Simulation summary

hafnon (hafnium orthosilicate), Hf vacancy (V_Hf), charge +1, spin 1/2, about C1 symmetry, nucleus: O with 1 Si at 1.60 Å and 2 Hf at 2.14 to 2.29 Å, 2.76 Å from the atom with the most spin
functional: HSE06
remark: the state is in doubt
¹⁷O hyperfine coupling (Axx + Ayy + Azz)/3: -1.70 MHz
electron–nuclear dipolar coupling constant T for ¹⁷O (A∥ = A_iso + 2T): -4.71 MHz
CQ(¹⁷O): -2.88 MHz
η_EFG: 0.81
integrated spin magnetization in the atom's Voronoi volume: 0.024 electrons
site-projected net spin of p character (PAW sphere): 0.022 electrons

amorphous 2:1:1 indium-gallium-zinc oxide, Ga atom (bonded to 5 O; to 4 O without the defect; 3.96 Å from the defect) at interstitial H (charge -1; as H on metal; nearest metals In at 1.8 Å, Zn at 1.9 Å, Zn at 1.9 Å, Zn at 2.3 Å and Ga at 3.2 Å)
functional: LAK on r2SCAN geometries
remark: such values missed their lab check; a learned potential made the glass; usually not the lowest form at this charge; the sign means little, as η is near 1
NQCC C_Q for Ga-71: -18.9 MHz

Pca2₁ ZrO2 with 12.5% Ce on the cation sites, one Zr28Ce4O64 quasi-random supercell as a single-domain (001) film, equibiaxial strain of -2%, Voigt axes set with 1 on the long axis and 3 on the polarization vector counted from the fluorite structure
functional: PBEsol
remark: not checked against measurements
C44: 78 GPa
C55: 82 GPa
C66: 121 GPa

BC adsorbed on the Al-terminated (110) surface of γ-TiAl
functional: optB88-vdW//rev-vdW-DF2
remark: the same calculation in rev-vdW-DF2 missed its lab check
E_form (ref. BH3(g), CH4(g), H2(g)): 0.35 eV

amorphous In-Ga mixed oxide with a molar In-to-Ga ratio of 3:1, Ga atom (neighbours O at 1.81, 1.82, 1.85 and 1.91 Å; nearest metal In at 3.05 Å; 3.91 Å from the defect) at interstitial H (charge +1; as a hydroxyl; nearest metals In at 2.8 Å, Ga at 2.9 Å, In at 2.9 Å, In at 3.1 Å and In at 3.1 Å)
functional: r2SCAN
remark: not checked against measurements; a learned potential made the glass; includes a lasting rearrangement of the glass; without the cell's charged background, about 0.2 eV higher per unit of positive charge; with the core hole its sign may differ
Ga 1s BE shift (initial state only) vs. mean Ga BE of the defect-free film: 0.21 eV
initial-state gallium 1s core-electron binding energy minus that of the same atom without the defect: -0.18 eV

*N2H4 → *NH2NH + *H on Rh(111) predosed with chlorine to 6.0 atoms nm⁻², periodic surface cell of 1.01 square nanometres
functional: harmonic transition-state theory on optB88-vdW//rev-vdW-DF2
remark: the same calculation in rev-vdW-DF2 missed its lab check on clean surfaces' barriers
decadic logarithm of the forward rate coefficient in s⁻¹ at 200 °C: 2.1
decadic logarithm of the forward rate coefficient in s⁻¹ at 300 °C: 4.1
decadic logarithm of the forward rate coefficient in s⁻¹ at 400 °C: 5.5
log10 of the reverse rate constant in s⁻¹ at 300 °C, per site at unit coverages: 5.8

gas-phase dissociative electron attachment e⁻ + Rh(C5Me5)(cod) → Rh(cod) + C5Me5⁻, cod: 1,5-cyclooctadiene
functional: PBE0-D3(BJ)//ωB97X-D3(BJ)
remark: not checked against measurements
minimum energy thermochemically required for the reaction at 0 K: 2.63 eV

the reaction Al(CH3CH(CH2)CH3)(Cp)* → Al(CH3CH(CH2)CH3)* + (Cp)* on Al/Ni-terminated NiAl(110)
functional: r2SCAN+rVV10//rev-vdW-DF2
remark: this method puts whole depositions too far uphill
ΔrE for separately adsorbed species: -0.37 eV

otherwise clean Si(001)-2×1, with one Ge atom just under the site, reaction SiH2Cl* → SiHCl* + H* (decomposition of an adsorbed fragment; the group's H moves to a surface Si atom that is three or more bonds from its site, and its Si atom bonds to a surface Si atom that is two bonds from its site) at the two atoms of one dimer (Si-SiH2Cl and Si-Cl), 2.36 nm² cell
functional: transition-state theory on r2SCAN+rVV10
remark: this method missed its lab check on barriers; a bare dimer is flat rather than buckled in some state; a lower path may exist; a spin crossing wasn't calculated; its electronic state is in doubt
lg(k/s⁻¹) at 400 °C: 6.4
lg(k/s⁻¹) at 600 °C: 7.9
lg(k/s⁻¹) at 800 °C: 8.8
lg(k/s⁻¹) at 1000 °C: 9.5

the gas-phase reaction MoOBr3 + H2 → Mo(O)HBr2 + HBr
functional: transition-state theory on ωB97M(2)//PBE0-D3(BJ)
remark: not checked against measurements
log10 of the rate per molecule in s⁻¹ at a co-reactant partial pressure of 100 Pa and 200 °C: -8.0
log10 of the rate per molecule in s⁻¹ at a co-reactant partial pressure of 100 Pa and 300 °C: -5.9
log10 of the rate per molecule in s⁻¹ at a co-reactant partial pressure of 100 Pa and 400 °C: -4.4

180° ferroelectric domain wall parallel to (010) in the polar orthorhombic (Pca2_1) phase of Hf0.5Zr0.5O2, with the tetragonal pattern kept and the polar layers in register, cations ordered in planes that alternate along b
functional: r2SCAN+rVV10
average hafnium bond length within a domain: 2.144 Å
average zirconium bond length within a domain: 2.160 Å
average bond length of Hf at the domain wall: 2.158 Å
average bond length of Zr at the domain wall: 2.182 Å
average Zr bond length at the saddle point of domain-wall motion: 2.178 Å
average Hf bond length at the saddle point of domain-wall motion: 2.178 Å

gas-phase dissociation AlEt2Cl⁺ → AlEt2 + Cl⁺
functional: ωB97M-V//ωB97X-D3(BJ)
remark: not checked against measurements
E_diss at 0 K: 9.57 eV

substitutional Ru on the Ni site in amorphous Ni60Nb40, average over sites
functional: r2SCAN
remark: this method missed its lab check; a learned potential made the glass; only 2 sites gave a value; sites were chosen for an easy hop of the host's atom
excess activation energy of vacancy-mediated hopping over Ni's own (hop barrier difference less vacancy binding): -0.11 eV

bare Ta(110) substrate, ordered monolayer of the carboxylic acid C9H18O2 (R-COOH → RCOO* + ½ H2, R = octyl), molecules packed at 3.72 per nm², 2 to a cell
functional: r2SCAN+rVV10 on rev-vdW-DF2 geometries
remark: not checked against measurements
work function Φ of the uncoated substrate: 5.01 eV

interfacial S in the Ru(0001)/Ti-TiN(111) coincidence interface (Ti-terminated TiN), 1.01 nm² of interface per solute atom, surface cell ratio 16:13, relative rotation 13.9°, residual TiN strain 0.3% / 0.3%
functional: RPBE
remark: the same calculation in r2SCAN missed its lab check; an idealized interface, with no sites tried inside the TiN; the conductor would break within itself first
Rice-Wang change in work of separation per solute atom, solute on the TiN fracture surface (negative if embrittling): -3.75 eV

gas-phase reaction [Al(vinyl)Cl2]2 → 2 Al(vinyl)Cl2
functional: CCSD(T)//PBE0-D3(BJ)
remark: not checked against measurements
heat of dissociation at 298 K: 118.6 kJ/mol

isolated neutral Mn–Tc atom pair, lowest-energy electronic state found
functional: scalar-relativistic r2SCAN
energy spacing of the two most stable electronic configurations identified at an interatomic distance of 0.5 Å: 0.28 eV
energy spacing of the two most stable electronic configurations identified at an interatomic distance of 0.6 Å: 0.29 eV
energy spacing of the two most stable electronic configurations identified at an interatomic distance of 0.7 Å: 0.18 eV
energy spacing of the two most stable electronic configurations identified at an interatomic distance of 0.8 Å: 0.46 eV
energy spacing of the two most stable electronic configurations identified at an interatomic distance of 0.9 Å: 0.20 eV
energy spacing of the two most stable electronic configurations identified at an interatomic distance of 1.2 Å: 0.28 eV

reaction of surface-bound MoO(OH) with one hydrogen adatom that leaves MoO and H2O adsorbed on the Mo/N-terminated (001) face of beta-phase Mo2N
functional: harmonic transition-state theory on RPBE//rev-vdW-DF2
remark: the program warned about an electronic state; the saddle is only one stage's, and another may be higher; DFT didn't follow the whole path
log10 of the forward rate coefficient in s⁻¹ per surface site at 200 °C, for unit coverages of the reactants: -11.2
log10 of the forward rate coefficient in s⁻¹ per surface site at 300 °C, for unit coverages of the reactants: -6.9
log10 of the forward rate coefficient in s⁻¹ per surface site at 400 °C, for unit coverages of the reactants: -3.9
log10 of the reverse rate constant in s⁻¹ at 300 °C, per site at unit coverages: 9.7

gaseous SiH3CH2SiH2Me, name: 1,3-disilabutane
functional: ωB97X-D3(BJ)
r(C–H): 1.102 Å
shortest distance between bonded carbon and silicon atoms: 1.866 Å
length of the longest C–Si bond: 1.872 Å
r(Si–H): 1.489 Å

AlN(0001), with three F for every four top Al atoms
functional: r2SCAN+rVV10
remark: the slab has an unscreened polarization field; a thin slab's edges, which may be those of its other face
EV relative to E_vac: -8.36 eV

4H-carborundum, Ba substitutional on C (Ba_C), substitutional site 2b, coordination number 4 with Si ligands, mean bond length at the site 1.88 Å
functional: r2SCAN with HSE06 band edges
remark: an unsure finite-size correction; a charge may not be stable; the host's gap may be too narrow
(5+/4+) transition level above the valence band: 0.57 eV
(5+/4+) transition level below the conduction band: 2.57 eV
(4+/3+) transition level above the valence band: 0.62 eV
(4+/3+) transition level below the conduction band: 2.52 eV

polar dissociation of an isolated SiH3(NSi2H6) molecule to SiH2(NSi2H6)⁺ and H⁻ by electron impact
functional: r2SCAN-D4//ωB97X-D3(BJ)
remark: not checked against measurements
minimum energy thermochemically required for the reaction at 0 K: 9.78 eV

O2 on S's site in free-standing monolayer 1T-SnS2
functional: rev-vdW-DF2
remark: a lower bound, as the guest's own compounds aren't counted; not checked against measurements
defect formation energy in the neutral charge state, Sn-rich limit, O2 gas as the O reservoir: -3.07 eV
defect formation energy in the neutral charge state, S-rich limit, O2 gas as the O reservoir: -2.52 eV

wurtzite zinc(II) oxide, pair made of the Zn vacancy and the H interstitial (V_Zn–H_i), charge +1, spin 1, about Cs symmetry, nucleus: Zn with 4 O at 1.94 to 2.02 Å, 2.02 Å from the atom with the most spin, mean of 2 alike
functional: DD-PBE0 on HSE06 geometries
remark: the isotropic part lacks core polarization
a_iso(⁶⁷Zn): -9.73 MHz
Zn-67 anisotropic HFCC A_dip (A∥ = A_iso + 2A_dip): 1.23 MHz